Calculated properties

Task: estimate the SG4 result for trigonal AlGaInSb$_{3}$ (P3m1, #156).
Answer: formation energy from the elements 0.0 eV/atom

Q: What does r²SCAN0 give for scandium incorporated on the lutetium sublattice in cubic RuLuNaH$_{6}$ (F$\bar{4}$3m, #216) (1-in-4 replacement)?
A: The theoretical largest eigenvalue gap in the neighborhood of the Fermi level is 5.000 eV and the theoretical E$_{LUMO}$ − E$_{HOMO}$ is 5.000 eV.

Q: What does PBEsol give for the (1 1 0) surface of tetragonal CuMoTiHf (P4mm, #99) (6.9 Å thick film)?
A: The N(E) within ~0.2 eV of E$_{F}$ is 1.073 states/eV per atom.

Q: What does HISS give for the (0 0 1) surface of monoclinic yttria (5.6 Å thick film)?
A: The theoretical bandgap energy is 2.7 eV.
Experiment gives bulk Y2O3 (Ia-3) a band gap of 5.6 eV (approximate value).

Task: estimate the r2SCAN result for the (100) surface of CaYAgS3 (P21/m) (14.6 Å film).
Answer: E$_{vac}$ − E$_{VBM}$ 5.6 eV

Task: estimate the optB88-vdW result for germanium incorporated on the silicon sublattice in hexagonal PtY$_{2}$Si$_{3}$ (P6/mmm, #191) (1-in-12 replacement).
Answer: N(E) within ~0.4 eV of E$_{F}$ 0.337 states/eV per atom

Q: What does HSE06 give for a (100) surface slab of Al$_{4}$CuRu (approx. thickness 12 Å, Ga instead of the outermost Al)?
A: The theoretical bandgap energy is 0.0 eV.

Q: What does r2SCAN give for monoclinic Hf$_{3}$Pd$_{2}$Si$_{4}$ (C2/m, #12)?
A: The volume is 16 Å3/atom.